First-principles data

## zinc-blende InAs [F-43m], interstitial Zn, charge +2
r²SCAN results
Zn–As distance to the 4 nearest As neighbors: 2.60 Å
Zn–In distance to the 3 nearest In neighbors: 3.19 Å
4th to 6th shortest Zn–In interatomic distance: 3.21 Å